{"compound": "RuO4 on Si(111) whose top Si atoms each carry one Cl", "system": "adsorbed without dissociation, 0.87/nm²", "method": "r2SCAN+rVV10", "remark": "at best metastable, as a reacted form is lower in r2SCAN+rVV10", "shortest nonbonded distance from adsorbate Ru to surface Cl [Å]": 3.89, "largest change in Ru-O bond length on adsorption [Å]": 0.001}